Calculated properties

compound & space group & functional & remark & result \\
\hline
AlInGa2Sb4 & Pm & DFT-PBE & doubtful & arithmetic mean of the Voigt and Reuss shear moduli 23.40 GPa; Hill-averaged Young's modulus 59.40 GPa; polycrystalline Poisson's ratio ν (Hill average) 0.269; Vickers hardness (empirical model) 3.534 GPa; longitudinal sound velocity v_l (polycrystalline) 3.833 km/s; transverse elastic wave velocity in the polycrystal 2.155 km/s \\
Ta₄Nb₄C₇P & No. 44 & PET-OMat-S (machine-learned potential) & - & arithmetic mean of the Voigt and Reuss shear moduli 92.91 GPa; Hill-averaged Young's modulus 247.2 GPa; highest Γ-point phonon frequency of the simulation cell 595.4 1/cm; ΔE_mix vs. Pmm2 TaNbP₂ and Pmm2 TaNbC₂ 68.86 meV/atom \\
Ba₂SrNb₃O₉ & No. 164 & MACE-MPA-0 (machine-learned potential) & - & arithmetic mean of the Voigt and Reuss shear moduli 72.03 GPa; Hill-averaged Young's modulus 187.9 GPa; highest Γ-point phonon frequency of the simulation cell 574.8 1/cm; ΔE_mix vs. Pm-3m SrNbO₃ and Pm-3m BaNbO₃ 2.603 meV/atom; polycrystalline Poisson's ratio ν (Hill average) 0.304; longitudinal sound velocity v_l (polycrystalline) 6.436 km/s \\
CoNiB & No. 46 & MACE-MPA-0 (machine-learned potential) & - & arithmetic mean of the Voigt and Reuss shear moduli 108.1 GPa; Hill-averaged Young's modulus 282.8 GPa; polycrystalline Poisson's ratio ν (Hill average) 0.309; longitudinal sound velocity v_l (polycrystalline) 6.922 km/s; transverse elastic wave velocity in the polycrystal 3.642 km/s; Debye temperature from elastic constants 588.9 K \\
Fe₄Ni & No. 87 & PET-OMat-S (machine-learned potential) & - & arithmetic mean of the Voigt and Reuss shear moduli 62.89 GPa; Hill-averaged Young's modulus 166.6 GPa; elastic constant C11 242.8 GPa; elastic constant C12 82.95 GPa; elastic constant C13 145.1 GPa; elastic constant C33 194.4 GPa \\
CdHg₂ZnS₄ & No. 38 & SevenNet-l3i5 (machine-learned potential) & - & arithmetic mean of the Voigt and Reuss shear moduli 15.90 GPa; Hill-averaged Young's modulus 43.33 GPa; highest Γ-point phonon frequency of the simulation cell 281.1 1/cm; ΔE_mix vs. Amm2 Cd₃ZnS₄ and Amm2 Hg₃ZnS₄ 1.151 meV/atom; polycrystalline Poisson's ratio ν (Hill average) 0.363; longitudinal sound velocity v_l (polycrystalline) 3.549 km/s \\
Rb₃TaO₈ & No. 121 & DFT-r2SCAN & - & arithmetic mean of the Voigt and Reuss shear moduli 15.72 GPa; Hill-averaged Young's modulus 40.90 GPa; elastic constant C11 77.91 GPa; elastic constant C12 25.37 GPa; elastic constant C13 15.87 GPa; elastic constant C33 48.82 GPa \\
MgZnBi4O12 & Pm & DFT-PBEsol & - & arithmetic mean of the Voigt and Reuss shear moduli 48.89 GPa; Hill-averaged Young's modulus 124.5 GPa; highest Γ-point phonon frequency of the simulation cell 632.5 1/cm; ΔE_mix vs. Pmn21 MgBi₂O₆ and Pmn21 ZnBi₂O₆ 0.116 meV/atom; polycrystalline Poisson's ratio ν (Hill average) 0.273; longitudinal sound velocity v_l (polycrystalline) 4.501 km/s \\
NaLiTaNbO6 & R3 & SevenNet-0 (machine-learned potential) & - & arithmetic mean of the Voigt and Reuss shear moduli 49.99 GPa; Hill-averaged Young's modulus 128.0 GPa; elastic constant C11 167.9 GPa; elastic constant C12 50.65 GPa; elastic constant C13 62.43 GPa; elastic constant C33 191.8 GPa \\
NbMoN2 & P-6m2 & PET-MAD-S 1.6 (machine-learned potential) & - & arithmetic mean of the Voigt and Reuss shear moduli 135.6 GPa; Hill-averaged Young's modulus 347.5 GPa; elastic constant C11 424.8 GPa; elastic constant C12 202.8 GPa; elastic constant C13 153.7 GPa; elastic constant C33 515.6 GPa \\
Cd8TeSe6S & F-43m & PET-OMat-S+D3(BJ) (machine-learned potential) & - & arithmetic mean of the Voigt and Reuss shear moduli 13.89 GPa; Hill-averaged Young's modulus 38.06 GPa; highest Γ-point phonon frequency of the simulation cell 243.7 1/cm; ΔE_mix vs. P-43m Cd₄Se₃S and P-43m Cd₄TeSe₃ 5.518 meV/atom; polycrystalline Poisson's ratio ν (Hill average) 0.370; longitudinal sound velocity v_l (polycrystalline) 3.503 km/s \\
B₆N₃AsP₂ & No. 157 & PET-OMat-S (machine-learned potential) & - & arithmetic mean of the Voigt and Reuss shear moduli 146.5 GPa; Hill-averaged Young's modulus 353.2 GPa; highest Γ-point phonon frequency of the simulation cell 949.0 1/cm; ΔE_mix vs. P3m1 B₂NP and P3m1 B₂NAs 0.037 meV/atom; polycrystalline Poisson's ratio ν (Hill average) 0.206; Vickers hardness (empirical model) 22.12 GPa \\
Cd₂HfZrO₆ & No. 146 & MACE-MPA-0 (machine-learned potential) & - & arithmetic mean of the Voigt and Reuss shear moduli 66.08 GPa; Hill-averaged Young's modulus 174.7 GPa; highest Γ-point phonon frequency of the simulation cell 720.0 1/cm; ΔE_mix vs. R3c CdZrO₃ and R3c CdHfO₃ 1.179 meV/atom; polycrystalline Poisson's ratio ν (Hill average) 0.322; longitudinal sound velocity v_l (polycrystalline) 5.837 km/s \\
Si2AsP3O14 & P1 & MACE-MPA-0 (machine-learned potential) & - & arithmetic mean of the Voigt and Reuss shear moduli 94.61 GPa; Hill-averaged Young's modulus 233.8 GPa; highest Γ-point phonon frequency of the simulation cell 1176 1/cm; ΔE_mix vs. P21/c SiP₂O₇ and P21/c SiAs₂O₇ 6.504 meV/atom; polycrystalline Poisson's ratio ν (Hill average) 0.236; longitudinal sound velocity v_l (polycrystalline) 8.640 km/s \\
In₄Ga₂P₃As₃ & No. 156 & PET-MAD-S 1.6+D3(BJ) (machine-learned potential) & - & arithmetic mean of the Voigt and Reuss shear moduli 31.63 GPa; Hill-averaged Young's modulus 81.63 GPa; elastic constant C11 110.7 GPa; elastic constant C12 43.58 GPa; elastic constant C13 36.24 GPa; elastic constant C33 131.0 GPa \\
Hf₅Zr₂N₇ & No. 71 & MACE-MPA-0 (machine-learned potential) & - & arithmetic mean of the Voigt and Reuss shear moduli 127.5 GPa; Hill-averaged Young's modulus 330.5 GPa; polycrystalline Poisson's ratio ν (Hill average) 0.296 \\
ZnZrO3 & C2/m & rigid-ion Morse (force field) & - & arithmetic mean of the Voigt and Reuss shear moduli 77.54 GPa; Hill-averaged Young's modulus 201.1 GPa \\
MgZn₃Sn₂O₈ & No. 166 & r2SCAN+D3(BJ)-ATM & - & arithmetic mean of the Voigt and Reuss shear moduli 57.99 GPa; Hill-averaged Young's modulus 156.5 GPa; ΔE_mix vs. Fd-3m Zn₂SnO₄ and Fd-3m Mg₂SnO₄ -0.607 meV/atom; polycrystalline Poisson's ratio ν (Hill average) 0.349; longitudinal sound velocity v_l (polycrystalline) 6.403 km/s; transverse elastic wave velocity in the polycrystal 3.082 km/s \\
WMo2Si6 & C222 & DFT-PBEsol & - & arithmetic mean of the Voigt and Reuss shear moduli 159.0 GPa; Hill-averaged Young's modulus 386.4 GPa; polycrystalline Poisson's ratio ν (Hill average) 0.215; longitudinal sound velocity v_l (polycrystalline) 7.607 km/s; transverse elastic wave velocity in the polycrystal 4.584 km/s; Debye temperature from elastic constants 637.4 K \\
Sc₂InAlN₄ & No. 166 & PET-OMat-S (machine-learned potential) & - & arithmetic mean of the Voigt and Reuss shear moduli 108.7 GPa; Hill-averaged Young's modulus 275.0 GPa; elastic constant C11 370.2 GPa; elastic constant C12 130.1 GPa; elastic constant C13 88.48 GPa; elastic constant C33 401.1 GPa \\
BaSrZrTiO₆ & No. 25 & MACE-MPA-0+D3(BJ) (machine-learned potential) & - & arithmetic mean of the Voigt and Reuss shear moduli 78.48 GPa; Hill-averaged Young's modulus 197.5 GPa; highest Γ-point phonon frequency of the simulation cell 765.6 1/cm; polycrystalline Poisson's ratio ν (Hill average) 0.258; longitudinal sound velocity v_l (polycrystalline) 6.594 km/s; transverse elastic wave velocity in the polycrystal 3.766 km/s \\
CuGaSSe & Cc & SevenNet-l3i5 (machine-learned potential) & - & arithmetic mean of the Voigt and Reuss shear moduli 25.59 GPa; Hill-averaged Young's modulus 68.06 GPa; polycrystalline Poisson's ratio ν (Hill average) 0.330; longitudinal sound velocity v_l (polycrystalline) 4.546 km/s; transverse elastic wave velocity in the polycrystal 2.291 km/s; Debye temperature from elastic constants 278.1 K \\
Ni₂PAs & No. 12 & PET-OMat-S (machine-learned potential) & - & arithmetic mean of the Voigt and Reuss shear moduli 49.81 GPa; Hill-averaged Young's modulus 134.1 GPa \\
HgZn₄S₅ & No. 160 & PET-MAD-S 1.6 (machine-learned potential) & - & arithmetic mean of the Voigt and Reuss shear moduli 27.83 GPa; Hill-averaged Young's modulus 73.70 GPa; elastic constant C11 106.3 GPa; elastic constant C12 53.03 GPa; elastic constant C13 44.10 GPa; elastic constant C33 136.0 GPa \\